Calculated properties

harmonic transition-state theory on r²SCAN+rVV10//rev-vdW-DF2 predicts that the reaction Ru(cod)(CO)3* + O* → Ru(CO)3* + cyclo[CH(O)CH2CH2CHCHCH2CH2CH]* on Ru(0001) (cod: 1,5-cyclooctadiene) (remark: the same calculation in rev-vdW-DF2 missed its lab check on barriers; the barrier may be too low, as DFT didn't follow the whole path; a much lower path may exist; only an estimate, as no saddle converged) has a base-10 logarithm of the per-site reverse rate constant in s⁻¹ at 300 °C and unit coverages of -16.0.

collision-limit rate theory on CCSD(T)//ωB97X-D3(BJ) predicts that the gas-phase ligand exchange ScBr3 + Si2H6 → ScHBr2 + SiH3SiH2Br (remark: not checked against measurements; no saddle was found, and the real rate may be far lower) has a common logarithm of an upper bound on the second-order rate coefficient in cm³ molecule⁻¹ s⁻¹ at 100 °C in the infinite-pressure limit of -28.1, a common logarithm of an upper bound on the second-order rate coefficient in cm³ molecule⁻¹ s⁻¹ at 200 °C in the infinite-pressure limit of -23.8, a common logarithm of an upper bound on the second-order rate coefficient in cm³ molecule⁻¹ s⁻¹ at 300 °C in the infinite-pressure limit of -20.9 and a common logarithm of an upper bound on the second-order rate coefficient in cm³ molecule⁻¹ s⁻¹ at 400 °C in the infinite-pressure limit of -18.9.

ωB97M-V/SMD//B3LYP-D4 with no outer waters gives [MoCl5(H2O)]⁻(aq) (octahedral, S = 1) a minimum molybdenum–chlorine Wiberg bond index of 0.70, a largest Mo–Cl Wiberg bond order of 0.71 and a Wiberg bond order between Mo and coordinated water of 0.27.

a mean-field microkinetic model on RPBE//rev-vdW-DF2 (worse than guessing on published processes) gives thermal ALD of rhodium films on Rh(111) from Rh(CH2CHCH2)(CO)2, with O3 as the second reactant (doses: 10 Pa for 2 s then 100 Pa for 10 s, with 5 s purges) (remark: this model missed its lab check; depends on steps whose barriers are unknown; the model has no sink for the precursor's carbon, so any that stays limits growth; no growth of Rh, with solid RhO2 favoured; that may be false, as this functional puts deposition too far uphill) a net per-cycle Rh growth at 100 °C of 0.00 atoms/nm² and a net per-cycle Rh growth at 200 °C of 0.00 atoms/nm².

r²SCAN predicts that an O monovacancy close to the am-Al2O3/beta-Ga2O3(-201) heterointerface (1.4 Å into the amorphous Al2O3 from interface 1, total charge 0, reaction: the O vacancy + H2 → 2 H on its cations) (remark: one path at one site in one model; not checked against measurements) has a formation energy of the final state from the neutral site and gas-phase H2 of -0.65 eV.

r²SCAN+rVV10 gives Ga_Ge point defect in unsupported puckered 2D GeS (remark: a lower bound, as the guest's own compounds aren't counted; not checked against measurements) a neutral defect formation energy under Ge-rich conditions, with μ_Ga referenced to solid Ga of 0.08 eV and a neutral defect formation energy under S-rich conditions, with μ_Ga referenced to solid Ga of -0.24 eV.

PBE0-D3(BJ) gives gaseous SeClI a permanent electric dipole moment of 0.91 D, a HOMO level of -6.79 eV, a calculated ΔE_HOMO-LUMO of 3.69 eV, an E_ZPE of 4.7 kJ/mol, a S⦵(298 K) of 319 J/(mol K) and a harmonic frequency of the strongest IR band of 415 cm⁻¹.

rev-vdW-DF2 gives cleavage of fluorine from surface-bound SiH3F, with SiH3 and F both staying adsorbed, on NbSi2(10-12) terminated by silicon a F-Si bond length in the transition state (breaking bond) of 2.08 Å, a transition-state imaginary-mode wavenumber with immobile slab atoms, sign dropped of 186 cm⁻¹, a q_ads(TS), net Bader charge of -0.90 e and a change in forward activation energy on including zero-point energy of -0.04 eV.

LAK on r²SCAN geometries predicts that an O atom (bonded to 1 In, 1 Ga and 1 Zn; 2.76 Å from the defect) at interstitial H (charge +1; as a hydroxyl; nearest metals Zn at 2.5 Å, Zn at 2.6 Å, In at 2.7 Å, In at 2.8 Å and Ga at 2.9 Å) in a-In–Ga–Zn–O with cation ratio In:Ga:Zn = 1:1:2 (remark: such values missed their lab check; a learned potential made the glass; includes a lasting rearrangement of the glass) has a ¹⁷O C_Q of 3.70 MHz.

r²SCAN+rVV10//rev-vdW-DF2 gives CH2CH(O)CH2NC adsorbed on Ni-terminated δ-Ni2Si(100) (axes b < a < c) (remark: the same calculation in rev-vdW-DF2 missed its lab check) an E_form using CH4, NH3, H2O and H2 gases as references of 5.17 eV.

PBE0-D3(BJ) on r²SCAN+rVV10 geometries predicts that the reaction Mg-O + HF → Mg-F + H-O of one molecule with one Mg-O bond in a-MgSiO3 (for cleavage of one typical Mg–O bond of length 2.35 Å, Mg center bound to 6 O, departing O bound to 1 Si and 3 Mg, angles at O of 79°, 113° and 126° to the bond) (remark: a learned potential made the glass) has a calculated supercell bandgap at the Γ point prior to insertion of the molecule of 6.43 eV.

ωB97M-V//ωB97X-D3(BJ) gives the gas-phase dissociation MgF(OH)⁺ → MgF⁺ + OH (remark: not checked against measurements) a 0 K dissociation energy of 1.60 eV.

LDA gives Ruddlesden-Popper Sr3Sn2O7 (stress-free, space group Cmc21, the ideal Ruddlesden-Popper cell's axes a ≤ b, single domain at 0 K and fixed strain) (remark: not checked against measurements) an effective dielectric constant along the b axis over a ±1 MV/cm field range of 16.6, a change in b-axis polarization from 0 to 1 MV/cm, for the stiffer sign of the field of 1.37 μC/cm², an ESD at 1 MV/cm along b (stiffer bias polarity) of 0.68 J/cm³, a P_ind along b at 1 MV/cm (softer field polarity) of 1.39 μC/cm² and an energy stored per unit volume in a 1 MV/cm field along the softer of the ±b directions of 0.70 J/cm³.

HSE06 predicts that hafnium incorporated on the gallium sublattice in GaP (gallium phosphide) (remark: spin-orbit coupling matters here, and is left out; less sure for a partly filled d or f shell; this method missed its lab check) has an ε(+/0) − Ev of 1.56 eV, an Ec − ε(+/0) of 0.70 eV, an ε(0/-) − Ev of 2.10 eV and an Ec − ε(0/-) of 0.16 eV.

r²SCAN+rVV10//rev-vdW-DF2 gives the CH2NCH/Ir(111) adsorption system (remark: the same calculation in rev-vdW-DF2 missed its lab check) a ΔE_form with CH4, NH3 and H2 gases as the energy reference of 2.31 eV.

HISS + transition-state theory with a kT/h prefactor gives a Si dangling bond (backed by two Si and one Ge, a centre of the Pb family) near the interface of SiO2 on Si0.75Ge0.25(001) pseudomorphic to Si (0.9 Å into the Si0.75Ge0.25 from interface 1, total charge 0, reaction: Si-H + HCl → Si-Cl + H2) (remark: one path at one site in one model; not checked against measurements) an order of magnitude, log10(k/s⁻¹), of the forward rate with zero-point vibrational energy correction at 125 °C of 0.1, an order of magnitude, log10(k/s⁻¹), of the forward rate with zero-point vibrational energy correction at 400 °C of 5.5, a log10(k_rev/s⁻¹) with zero-point energy correction at 125 °C of -10.4 and a log10(k_rev/s⁻¹) with zero-point energy correction at 400 °C of -0.6.

harmonic transition-state theory on optB88-vdW//rev-vdW-DF2 predicts that the reaction MoO2(acac)2* → MoO2(CH3C(O)CC(CH3)O)(acac)* + H* on Mo(110) (acac: acetylacetonate) (remark: the same calculation in rev-vdW-DF2 missed its lab check on barriers; close to its periodic image, so may depend on the cell's size) has a base-10 logarithm of the per-site reverse rate constant in s⁻¹ at 300 °C and unit coverages of -1.1.

r²SCAN+rVV10 predicts that a shorted capacitor of wurtzite Al0.67Sc0.33N (0001) on Ti-ended TiN(111) and under Ru(0001) (8 cation planes thick, ordered alloy with zigzag chains of the rarer cation, rock-salt TiN and hcp Ru strained to fit the film, abrupt single-domain model, polarized toward the top interface) (remark: the same calculation in HSE06 missed its lab check; the bottom electrode is strained by up to 5.6%) has a φBn at the interface where P points from the electrode into the film of 0.69 eV, an electron barrier height for polarization directed toward the interface of 1.63 eV, a Schottky barrier for holes ΦBp (P away from the contact) of 2.67 eV and a p-type SBH (polarization into the interface) of 1.73 eV.

r²SCAN+rVV10//rev-vdW-DF2 predicts that the reaction H2* → 2 H* on Al/Ni-terminated NiAl(110) precovered with 8.5 O per nm² (slab area 0.94 × 10⁻¹⁴ cm² per cell) (remark: the same calculation in rev-vdW-DF2 missed its lab check on clean surfaces' barriers) has an Ea from the adsorbed reactant of 0.19 eV, a reverse activation barrier from the separately adsorbed products of 0.31 eV, a TS energy vs. gas-phase reactant of 0.10 eV and a ΔETS relative to the clean surface (gas-phase reference for both) of 0.13 eV.

r²SCAN gives Ti substituting for Si at the metastable form of the coincidence interface of C54 TiSi2(001) with N-terminated TiN(111) (substituting on the most compressed Si site, one antisite atom per 1.38 nm², matched at 7:19 surface cells, rotated by 4.2°, TiN strained by -3.1% and -3.6%, with a the shortest axis and c the longest) (remark: not checked against measurements; an idealized interface, with no sites tried inside the TiN; the clean interface may be only metastable) a segregation energy from substitutional solution in the TiSi2 bulk (negative when the solute is bound) of -2.37 eV.

transition-state theory on r²SCAN+rVV10 (no better than guessing on published processes) gives the initial uptake of tricarbonyl(trimethylenemethane)ruthenium after the inhibitor pyridine (100 Pa; a full layer wherever it stays) on bare Mo(110) versus amorphous SiO2 with 4.1 OH per nm² (precursor at 10 Pa) (remark: this method missed its lab check on sticking probabilities; first steps on ideal surfaces, not a film's selectivity; one patch of a glass that a learned potential made; the reference surface relaxed to a lower form; the slab has a lower form; this approach missed its lab check on selectivity; uptake on Mo(110) may be too high) a log10 of the Mo(110)/SiO2 uptake rate ratio at 150 °C of -19.2.

HSE06 on r²SCAN+rVV10 geometries gives perovskite SrTiO3 with 1 Zn for Ti and 2 Ta for Ti in 8 formula units (lowest arrangement found, stress-free, space group P1) (remark: not checked against measurements; its symmetry isn't settled) a calculated bandgap energy of 3.00 eV.

r²SCAN on r²SCAN+rVV10 geometries gives intact adsorbed GaCl3 on Si(100)-(2×1), with one H on each dimer atom (coverage 0.85 per nm²) (remark: at best metastable, as a reacted form is lower) a vacuum level with the adsorbate relative to that of the adsorbate-free surface of 0.67 eV.

PBE0-D3(BJ)//ωB97X-D3(BJ) gives the gas-phase dissociative ionization e⁻ + B(CF3)Cl2 → BCl2⁺ + CF3 + 2 e⁻ (remark: not checked against measurements) a 0 K thermochemical limit for the reaction of 11.52 eV.

PBEsol gives W at the Ru(0001)/Ti(0001) coincidence interface (one impurity atom per 1.01 nm², near-coincidence match of 16:13 surface cells, in-plane rotation 13.9°, misfit accommodated by straining the titanium 2.2% and 2.2%) (remark: the same calculation in r2SCAN missed its lab check; an idealized interface, with no sites tried inside the Ti; the conductor would break within itself first) a free-surface minus interface segregation energy per solute atom (Rice-Wang, negative = embrittling), with the solute on the Ru fracture surface of -0.28 eV.

HSE06 gives W_ad on the S-terminated surface of free-standing monolayer WSSe (Janus 2H) (remark: the same atoms are lower as another defect; such values missed their lab check) an ε(2+/+) − Ev of -0.46 eV, an Ec − ε(2+/+) of 2.70 eV, a (+2/+1) charge transition level relative to the vacuum level of -6.28 eV, an ε(+/0) − Ev of 0.62 eV, an Ec − ε(+/0) of 1.62 eV and a (+1/0) charge transition level relative to the vacuum level of -5.20 eV.

PBE0-D3(BJ)/SMD//B3LYP-D4 predicts that the aqueous cleavage of the Ge-S bond of GeH2(OH)-SGeH3 (a cluster model of GeS2) by H3PO4 (3 further explicit waters, etchant at 1 mol/L, direct path with no adduct) (remark: this method missed its lab check) has a ΔG(separated reactants → reactant complex) at 25 °C of 11.8 kJ/mol, a Gibbs energy at 25 °C of the activated complex (formation of Ge–O, rupture of Ge–S, 2 hydrogen transfers) taking the separated reactants as zero of 76.6 kJ/mol and a G_rel of the product complex (25 °C, reference: infinitely separated reactants) of 36.0 kJ/mol.

optB88-vdW//r²SCAN+rVV10 predicts that RuO4 adsorbed on a full inhibitor layer of HCOOH (bound by HCOOH + OH* → CHO2* + H2O; 1.4 per nm²), less one molecule per cell, on amorphous SiO2 with a methylated surface, used as a model of SiOCH, having 2.8 Si-CH3 and 1.4 OH per square nanometer (1.45 nm² of surface per supercell) (remark: not checked against measurements; one patch of a glass that a learned potential made; the slab may have a lower form) has an adsorption energy for molecular (undissociated) adsorption, negative if favorable of -0.66 eV.

r²SCAN+rVV10 gives Pca2₁ ZrO2 with 6.25% Ti on the cation sites ((111) epitaxial film, +1% biaxial strain, alloy modeled by one Zr30Ti2O64 SQS, polarization reversal of 32 formula units along the lowest path found without constraints) (remark: not checked against measurements) a ferroelectric switching barrier of 24.4 meV per formula unit.

r²SCAN+rVV10 on rescaled rev-vdW-DF2 geometries predicts that F_Ti in Ti5Si3(0001) (Si/Ti-terminated, site depth 3.8 Å) (F shifts off the site during geometry optimization) (remark: the same calculation in rev-vdW-DF2 missed its lab check on pure metals; the slab may have a lower magnetic state) has a formation energy of substitutional F on the Ti site relative to HF(g) − 1/2 H2(g) and Ti(s) of 3.60 eV.

r²SCAN gives a Zn atom (bonded to 4 O; to 5 O without the defect; 3.53 Å from the defect) at an O vacancy (charge +2; the missing O was bonded to 2 In and 1 Ga; nearest metals In at 2.2 Å, In at 2.5 Å, Ga at 3.0 Å, Ga at 3.1 Å and In at 3.3 Å) in a-In–Ga–Zn–O with cation ratio In:Ga:Zn = 3:1:2 (remark: such values missed their lab check; a learned potential made the glass; includes a lasting rearrangement of the glass) an electric quadrupole interaction constant C_Q(⁶⁷Zn) of -27.4 MHz and an electric-field-gradient (EFG) asymmetry η of 0.59.

r²SCAN predicts that substitutional ruthenium in Ge (germanium) (spin-polarized, total moment 0 μB at charge state 0 and 1 μB at charge state -1) (remark: one charge would lose its carrier to a band; depends on the cell's size; this method missed its lab check) has an ε(0/-) − Ev of 0.53 eV and an Ec − ε(0/-) of -0.08 eV.